WSi2 in I4/mmm, B on Si's site by r2SCAN meta-GGA (remark: not checked against measurements) -> formation energy relative to that of B's most stable site (extreme Si-rich limit, where a native defect costs no energy) 0.65 eV